{"compound": "ordered Hf0.5Zr0.5O2", "space_group": "Pc, #7", "system": "Ti(Hf)–Sr(Hf) pair, polar orthorhombic phase, Hf and Zr in alternate (001) planes, charge -2, atom: Sr with 8 O at 2.26 to 3.05 Å, part of the defect", "method": "r²SCAN", "ground-state partial charge on strontium from Bader analysis [e]": 1.59}